Simulation summary

Compound & Space group & System & Method & Remark & Result \\
\hline
MoN (molybdenum nitride) & P6$_{3}$/mmc, hexagonal & La$_{Mo}$ defect (site 1 of 2), 1 in 16 & TM & - & density of states within about 0.4 eV of the Fermi level 0.399 states/eV per atom \\
TaNbW$_{2}$S$_{8}$ (tantalum niobium tungsten sulfide) & P3m1, trigonal & - & DFT-HSE06 & - & density of states within about 0.4 eV of the Fermi level 0.292 states/eV per atom \\
BaZnIn4 & Cmcm & - & DFT-HSE06 & doubtful & density of states within about 0.4 eV of the Fermi level 0.318 states/eV per atom \\
HfRuCoAl & F-43m & Sn substituting for Al, 1 in 8 & DFT-HSE06 & - & density of states within about 0.4 eV of the Fermi level 0.288 states/eV per atom \\
L12 FePd$_{3}$ & - & Ru$_{Fe}$ defect, 1 in 8 & DFT-PBEsol & - & density of states within about 0.4 eV of the Fermi level 1.059 states/eV per atom; spin polarisation near the Fermi level -49.08 %; largest spin moment on one atom 3.361 μB \\
Hf$_{5}$N$_{4}$ (hafnium nitride) & R-3m, rhombohedral & Ta$_{Hf}$ defect (site 1 of 3), 1 in 20 & AM05 & doubtful: the average over energy may be far from the value at the Fermi level itself, and can even change the other way & density of states within about 0.4 eV of the Fermi level 0.420 states/eV per atom \\
Cu2ZnGeS2Te2 & Fmm2 & Ga substituting for Ge, 1 in 4 & DFT-HSE06 & - & density of states within about 0.4 eV of the Fermi level 0.126 states/eV per atom \\
Ru$_{4}$Ir$_{5}$Co$_{3}$ intermetallic & P3m1, trigonal & Cu$_{Ru}$ defect (site 1 of 4), 25% Cu & MS-PBEl & - & density of states within about 0.4 eV of the Fermi level 0.972 states/eV per atom; spin polarisation near the Fermi level -3.20 %; net spin moment of the cell 5.505 μB; largest spin moment on one atom 1.724 μB \\
MoCoGe$_{4}$ (molybdenum cobalt germanide) & Pmc2$_{1}$, orthorhombic & Mo$_{i}$[0] defect, 24-atom cell & DFT (LDA) & - & density of states within about 0.4 eV of the Fermi level 0.432 states/eV per atom \\
HfZr4NbN6 & P3m1 & S substituting for N (site 5 of 6), 1 in 18 & DFT-HSE06 & - & density of states within about 0.4 eV of the Fermi level 0.287 states/eV per atom \\
WSTe & F-43m & - & v2-sregTM & - & density of states within about 0.4 eV of the Fermi level 0.658 states/eV per atom \\
Hf$_{3}$Zr$_{2}$S$_{8}$Te$_{2}$ & P-3m1, trigonal & - & HSE06+D3(BJ) & - & density of states within about 0.4 eV of the Fermi level 0.144 states/eV per atom \\